Calculated properties

With PET-OMat-S (machine-learned potential), we obtain for monoclinic Pb$_{3}$Sn$_{2}$S$_{5}$ in C2/m a volume per atom of 26 Å³/atom.
With r2SCAN, we obtain for rhombohedral Fe$_{3}$Ni$_{2}$(10$\bar{1}$1) surface in R$\bar{3}$m (9.9-Å-thick slab) (remark: doubtful: it includes the strain energy of another functional's geometry) a surface energy σ of 2.5 J/m^2.
Calculations on rhombohedral In$_{2}$NAs(11$\bar{2}$0) surface in R3m (7.7-Å-thick slab) with WC yield a VBM depth below vacuum of 4.7 eV.
Calculations on a (11-20) film of CaAlSi (about 10 Å thick (on the ordered crystal's own axes)) with PBE yield a workfunction of 4.1 eV.
Calculations on a (001) slab of AgCuSn (approx. thickness 13 Å, Sb instead of the outermost Sn) with r2SCAN+D3(BJ) yield a computed E$_{gap}$ of 0.0 eV.
With PBEsol, we obtain for a sheet of 1T-NbS2 in P-3m1 (3 layers) a workfunction of 5.5 eV.
With r2SCAN, we obtain for In2GaSn3 in I-4m2 a volume per atom of 26 Å³/atom.
With PBE+D3(BJ), we obtain for hexagonal TaTe$_{2}$ in P6$_{3}$/mmc an a-axis lattice constant of 3.639 angstrom and a c-axis length of 13.11 angstrom.
Calculations on rhombohedral CoNi(10$\bar{1}$0) surface in R$\bar{3}$m (4.2-Å-thick slab) with optB88-vdW yield a magnetization M of 1.3 μ_B/atom.
Calculations on a sheet of Sb2Te3 with HSEsol yield a computed E$_{gap}$ of 1.0 eV.
With PBE+D3(BJ), we obtain for an atomically thin sheet of tetragonal CoSe in P4/nmm (number of layers: 2) a workfunction of 4.2 eV.
With HSE06@PBE, we obtain for orthorhombic Cd$_{2}$SSe(100) surface in Pmn2$_{1}$ (8.3-Å-thick slab) an electron affinity (EA) of 3.9 eV.
Calculations on trigonal Cs$_{2}$SnF$_{6}$(11$\bar{2}$0) surface in P$\bar{3}$m1 (12.6-Å-thick slab) with PBE+D3(BJ) yield an electron affinity (EA) of 2.5 eV.
With r2SCAN+rVV10, we obtain for an atomically thin sheet of monoclinic Bi$_{2}$BrI$_{5}$ in Cm (number of layers: 2) (remark: doubtful) an electron affinity (EA) of 4.1 eV.
Calculations on a neutral Ge antisite on the Si site (Ge$_{Si}$) (site 4 of 5) in monoclinic GeSi$_{5}$N$_{8}$ in Pm (28-atom supercell, elemental reference states) with PET-OMat-S+D3(BJ) (machine-learned potential) yield an E$_{f}$ of 2.5 eV.
As measured, GaP (F-43m) has an ionisation energy of 6.01 eV. Calculations on rhombohedral GaP(0001) surface in R$\bar{3}$m (6.4-Å-thick slab) with PBEsol+SOC yield a VBM depth below vacuum of 4.9 eV.
With PBEsol, we obtain for a neutral Si antisite on the Te site (Si$_{Te}$) in a sheet of SiTe$_{2}$ (36-atom supercell) a workfunction of 4.9 eV.
Calculations on an atomically thin sheet of rhombohedral BiSbSTe$_{2}$ in R3m (number of layers: 2) with PBE+D3(BJ) (remark: doubtful) yield a VBM depth below vacuum of 4.5 eV.
Calculations on substitutional Se on the As site in Y2AsBr3 in P4/mmm (1 in 4) with PBEsol yield an a-axis lattice constant of 5.668 angstrom, a c-axis length of 5.520 angstrom, a mean distance between the dopant and its 4 nearest neighbours of 2.899 angstrom and a volume change per atom of -0.080 %.
With PBEsol, we obtain for trigonal Ga$_{2}$Al$_{2}$Sb$_{3}$P in P3m1 a volume per atom of 27 Å³/atom.
With EAM (force field), we obtain for CoAg3 in Pm-3m a G$_{H}$ of 46.60 GPa, a VRH Young's modulus of 124.5 GPa, a frequency of the highest optical mode at Γ in the computed cell of 200.4 1/cm, a mixing energy relative to Ag and Co in the Fm$\bar{3}$m structure of 133.6 meV/atom, a Poisson's ratio ν$_{H}$ in the Hill approximation of 0.336 and a polycrystalline longitudinal sound velocity of 4.305 km/s.
Calculations on the (11-20) surface of NaBiF4 (sodium bismuth fluoride) in R-3m (8.0 Å film) with LDA yield a VBM depth below vacuum of 6.5 eV.
Calculations on a neutral Na vacancy in alpha-NaAlO2 in R-3m (52-atom cell) with PBE (remark: doubtful: the moment doesn't fit the electron count, so bands are partly filled on this k-mesh) yield a computed largest eigenvalue gap in the neighborhood of the Fermi level of 4.792 eV and a computed HOMO-LUMO gap of 0.000 eV.
Calculations on orthorhombic FeCo$_{3}$(110) surface in Pmmm (4.0-Å-thick slab) with PBE yield a density of states within about 0.2 eV of the Fermi energy of 1.011 states/eV per atom, a spin polarisation in the vicinity of the Fermi level of -63.53 % and a maximum local spin moment of 2.643 μ_B.